Formula; Space group; System; Method; Remark; Result
beta-Si3N4; P63/m; Al on Si's site next to B on Si's site, charge -1, spin 1/2, about Cs symmetry, nucleus: N with 3 Si at 1.73 to 1.75 Å, 2.84 Å from the atom with the most spin, mean of 2 alike; HSE06 hybrid DFT; -; "¹⁴N isotropic hyperfine coupling constant 4.51 MHz; ¹⁴N anisotropic hyperfine constant b (A∥ = a + 2b) 3.70 MHz; quadrupolar coupling constant C_Q for nitrogen-14 -1.72 MHz; asymmetry parameter η 0.06; net unpaired spin inside the atomic Voronoi polyhedron 0.062 electrons; N_s↑ − N_s↓ in the atom's PAW sphere 0.002 electrons"
α-gallium nitride; -; Zn atom occupying a Ga lattice site complexed with a Cd atom occupying a Ga lattice site, charge -1, spin 1/2, about C1 symmetry, nucleus: N with 2 Ga at 1.91 to 1.92 Å, 1 Zn at 2.01 Å and 1 Cd at 2.22 Å, with the most spin; HSE06 hybrid DFT; -; "¹⁴N isotropic hyperfine coupling constant 21.5 MHz; ¹⁴N anisotropic hyperfine constant b (A∥ = a + 2b) 28.7 MHz; quadrupolar coupling constant C_Q for nitrogen-14 4.31 MHz; asymmetry parameter η 0.28; net unpaired spin inside the atomic Voronoi polyhedron 0.602 electrons; N_s↑ − N_s↓ in the atom's PAW sphere 0.015 electrons"
wurtzite aluminum nitride; P6₃mc; Y atom occupying an Al lattice site complexed with a B atom occupying an Al lattice site, charge +1, spin 1/2, about Cs symmetry, nucleus: N with 4 Al at 1.86 to 1.89 Å, 2.92 Å from the atom with the most spin, mean of 2 alike; PBEsol on HSE06 geometries; -; "¹⁴N isotropic hyperfine coupling constant 2.23 MHz; ¹⁴N anisotropic hyperfine constant b (A∥ = a + 2b) 3.32 MHz; quadrupolar coupling constant C_Q for nitrogen-14 -0.23 MHz; net unpaired spin inside the atomic Voronoi polyhedron 0.062 electrons"
Si2N2O; Cmc21; C on N's site next to C on N's site, charge 0, spin 1, about C1 symmetry, nucleus: N with 3 Si at 1.72 to 1.73 Å, 2.83 Å from the atom with the most spin; PBEsol on HSE06 geometries; -; "¹⁴N isotropic hyperfine coupling constant 3.66 MHz; ¹⁴N anisotropic hyperfine constant b (A∥ = a + 2b) 1.00 MHz; quadrupolar coupling constant C_Q for nitrogen-14 -1.94 MHz; net unpaired spin inside the atomic Voronoi polyhedron 0.041 electrons"
c-boron nitride; -; B vacancy defect complexed with a C atom occupying a B lattice site, charge 0, spin 1, about Cs symmetry, nucleus: N with 3 B at 1.51 to 1.52 Å, 2.75 Å from the atom with the most spin, mean of 2 alike; PBEsol on HSE06 geometries; -; "¹⁴N isotropic hyperfine coupling constant 19.5 MHz; ¹⁴N anisotropic hyperfine constant b (A∥ = a + 2b) 12.6 MHz; quadrupolar coupling constant C_Q for nitrogen-14 1.08 MHz; net unpaired spin inside the atomic Voronoi polyhedron 0.482 electrons"
m-hafnium oxide; -; Ti atom occupying a Hf lattice site complexed with a N atom occupying an O lattice site, charge 0, spin 1/2, on the O site with 3 Hf at a mean 2.08 Å, about C1 symmetry, nucleus: N with 1 Ti at 1.95 Å and 2 Hf at 2.16 to 2.22 Å, part of the defect and with the most spin; PBEsol on HSE06 geometries; this charge is never the stable one; "¹⁴N isotropic hyperfine coupling constant 14.1 MHz; ¹⁴N anisotropic hyperfine constant b (A∥ = a + 2b) 31.8 MHz; quadrupolar coupling constant C_Q for nitrogen-14 5.65 MHz; net unpaired spin inside the atomic Voronoi polyhedron 0.746 electrons"
anatase TiO2; I41/amd; N on O's site next to N on O's site, charge +1, spin 1/2, about Cs symmetry, nucleus: N with 1 N at 1.31 Å and 2 Ti at 1.90 to 1.93 Å, part of the defect, 1.31 Å from the atom with the most spin; PBEsol on HSE06 geometries; this charge is never the stable one; "¹⁴N isotropic hyperfine coupling constant 4.01 MHz; ¹⁴N anisotropic hyperfine constant b (A∥ = a + 2b) 12.5 MHz; quadrupolar coupling constant C_Q for nitrogen-14 -3.15 MHz; net unpaired spin inside the atomic Voronoi polyhedron 0.246 electrons"
rutile germanium dioxide; -; N atom occupying an O lattice site complexed with an Al atom occupying a Ge lattice site, charge +1, spin 1/2, about C1 symmetry, nucleus: N with 1 O at 1.42 Å, 1 Al at 1.89 Å and 1 Ge at 1.94 Å, part of the defect and with the most spin; r2SCAN on HSE06 geometries; "this charge is never the stable one; in a test radical the isotropic part was over 25% off the all-electron value"; "¹⁴N isotropic hyperfine coupling constant 63.7 MHz; ¹⁴N anisotropic hyperfine constant b (A∥ = a + 2b) 42.3 MHz"
alpha-Al2O3; R-3c; Mg on Al's site next to N on O's site, charge +3, spin 1/2, about C1 symmetry, nucleus: N with 2 O at 1.34 to 1.35 Å and 1 Mg at 2.11 Å, part of the defect and with the most spin; HSE06 hybrid DFT; -; "¹⁴N isotropic hyperfine coupling constant 40.9 MHz; ¹⁴N anisotropic hyperfine constant b (A∥ = a + 2b) 40.5 MHz; quadrupolar coupling constant C_Q for nitrogen-14 4.80 MHz; asymmetry parameter η 0.35; net unpaired spin inside the atomic Voronoi polyhedron 0.654 electrons; N_s↑ − N_s↓ in the atom's PAW sphere 0.022 electrons"
cubic Y2O3; Ia-3; N on O's site next to N on O's site, charge +3, spin 1/2, about C1 symmetry, nucleus: N with 1 N at 1.18 Å and 3 Y at 2.42 to 2.78 Å, part of the defect, 1.18 Å from the atom with the most spin; DD-PBE0 on HSE06 geometries; -; "¹⁴N isotropic hyperfine coupling constant 8.15 MHz; ¹⁴N anisotropic hyperfine constant b (A∥ = a + 2b) 23.8 MHz; quadrupolar coupling constant C_Q for nitrogen-14 5.16 MHz; net unpaired spin inside the atomic Voronoi polyhedron 0.430 electrons"
bixbyite indium oxide; -; Zn atom occupying an In lattice site complexed with a N atom occupying an O lattice site, charge +3, spin 1/2, on the In site with 6 O at a mean 2.19 Å, about C1 symmetry, nucleus: N with 2 O at 1.33 Å and 1 Zn at 1.93 Å, part of the defect and with the most spin; HSE06 hybrid DFT; -; "¹⁴N isotropic hyperfine coupling constant 42.8 MHz; ¹⁴N anisotropic hyperfine constant b (A∥ = a + 2b) 36.6 MHz; quadrupolar coupling constant C_Q for nitrogen-14 4.76 MHz; asymmetry parameter η 0.32; net unpaired spin inside the atomic Voronoi polyhedron 0.591 electrons; N_s↑ − N_s↓ in the atom's PAW sphere 0.022 electrons"
InGaZnO4; P2/m; N on O's site next to N on O's site, Ga and Zn ordered in rows, charge +1, spin 1/2, on the O site with 2 Ga and 2 Zn at a mean 1.99 Å and the O site with 2 Ga and 2 Zn at a mean 1.99 Å, about C2h symmetry, nucleus: N with 1 N at 1.39 Å, 1 Ga at 1.85 Å and 2 Zn at 2.27 to 2.29 Å, part of the defect and with the most spin, mean of 2 alike; PBEsol on HSE06 geometries; -; "¹⁴N isotropic hyperfine coupling constant 10.5 MHz; ¹⁴N anisotropic hyperfine constant b (A∥ = a + 2b) 19.0 MHz; net unpaired spin inside the atomic Voronoi polyhedron 0.377 electrons"